Computed values

## zirconium titanium telluride (ZrTiTe3) in P-31c, trigonal
r2SCAN+rVV10 results
density ρ: 6.52 g/cm^3
energy above the convex hull of competing phases: 3 meV per atom
cohesive energy (E_coh): 4.67 eV atom⁻¹
D(E_F): 0.37 per eV per atom

## ordered Ba0.5Sr0.5O in R-3m, rhombohedral, Cl_i center
r²SCAN results
change in the cell's net magnetic moment due to a single chlorine interstitial: 1 Bohr magnetons

## neodymium vanadium germanide (NdVGe3) in P63/mmc, hexagonal, (10-10) facet
GGA-PBEsol results
vacuum work function: 4.2 eV

## La4O4S3 in Amm2, orthorhombic
r2SCAN+rVV10 results
volume: 20 Å³ per atom

## cadmium beryllium telluride (Cd4BeTe5) in I-4, tetragonal
an optimally tuned hybrid (PBE-based, with a spin-orbit correction) results
calculated band gap indirectness (E_dir − E_g) from the optimally tuned hybrid: 0.00 eV

## zinc beryllium telluride (ZnBeTe2) in I-42d, tetragonal, (110) facet
r²SCAN results
surface energy σ: 0.4 J m⁻²

## titanium boride (Ti6B) in P-31c, trigonal, no spin
r²SCAN results
density ρ: 4.35 g/cm^3
cohesive energy (E_coh): 4.94 eV atom⁻¹
D(E_F): 1.387 per eV per atom

## BaSiO3 in P212121, (001) surface
DD-RSH-CAM, as a correction to r2SCAN results
depth of the valence band maximum below the vacuum level from DD-RSH-CAM: 7.76 eV
EA (DD-RSH-CAM): -0.85 eV